Simulation summary

We ran r²SCAN ΔSCF on r²SCAN+rVV10 geometries on a Cl atom (in Cl3Ti; bonded to Ti; accepting an H bond from S; one of 3 alike) of the adsorbed product of the step S-H* + TiCl4 → S-TiCl3* + HCl on Ge(100)-(2×1) with one SH and one H coadsorbed on each dimer in a non-alternating arrangement along the row (areal coverage of 0.78 per square nanometer) (remark: not checked against measurements; the product may have lower forms) and found that its Cl 2p3/2 CLS in the initial-state approximation, relative to Cl bonded to Ti in isolated TiCl4 molecules is -0.20 eV.
We ran r²SCAN ΔSCF on r²SCAN+rVV10 geometries on a Cl atom (in Cl5W; bonded to W; Cl-W 2.34 Å) of reacted WCl6 (split into Cl5W (on Hf and O) and Cl (on Hf)) on clean (-111) face of HfO2 in the monoclinic phase (areal coverage of 0.76 per square nanometer) (remark: not checked against measurements; other products may be lower) and found that its Cl 2p3/2 CLS in the initial-state approximation, relative to Cl bonded to W in isolated WCl6 molecules is -1.13 eV.
We ran r²SCAN ΔSCF on r²SCAN+rVV10 geometries on a Cl atom (bonded to 3 La of the surface) of reacted Si2Cl6 (split into Cl4Si2 (on La and O) and 2 × Cl (on La)) on adsorbate-free hexagonal La2O3(0001) (areal coverage of 0.83 per square nanometer) (remark: not checked against measurements; other products may be lower) and found that its Cl 2p3/2 CLS in the initial-state approximation, relative to Cl bonded to Si in isolated Si2Cl6 molecules is -2.60 eV.